Computed values

Compound  Space group  Case  Method  Remark  Result
Al₂Y  Fd3̄m  native Y interstitial (Yᵢ), lowest-energy non-dumbbell interstitial found, in an open site  r²SCAN + dilute-defect thermodynamics with r²SCAN vibrations  not checked against measurements  log10 of the equilibrium concentration per lattice site at 400 °C (stoichiometric crystal) -43.3; log10 of the equilibrium concentration per lattice site at 400 °C (0.2 at.% excess Al) -49.8; log10 of the equilibrium concentration per lattice site at 400 °C (0.2 at.% excess Y) -36.2
Ti5Si3  P63/mcm  Si on Ti's site, site of multiplicity 6 and symmetry m2m  PBEsol + dilute-defect thermodynamics with r²SCAN vibrations  not checked against measurements  log10 of the equilibrium concentration per lattice site at 400 °C (stoichiometric crystal) -28.5; log10 of the equilibrium concentration per lattice site at 400 °C (0.2 at.% excess Si) -15.6; log10 of the equilibrium concentration per lattice site at 400 °C (0.2 at.% excess Ti) -36.5
TiSi  Pnma  Ti vacancy (VTi)  RPBE + dilute-defect thermodynamics with r²SCAN vibrations  the same calculation in r2SCAN missed its lab check on diffusion in compounds  log10 of the equilibrium concentration per lattice site at 400 °C (stoichiometric crystal) -14.7; log10 of the equilibrium concentration per lattice site at 400 °C (0.2 at.% excess Si) -5.2; log10 of the equilibrium concentration per lattice site at 400 °C (0.2 at.% excess Ti) -24.5
Al₆Re  Cmcm  native Al interstitial (Alᵢ), Al-Al dumbbell on the Al site, approximately along ⟨1-12⟩  PBEsol + dilute-defect thermodynamics with r²SCAN vibrations  not checked against measurements  log10 of the equilibrium concentration per lattice site at 400 °C (stoichiometric crystal) -10.3; log10 of the equilibrium concentration per lattice site at 400 °C (0.2 at.% excess Al) -9.1; log10 of the equilibrium concentration per lattice site at 400 °C (0.2 at.% excess Re) -11.6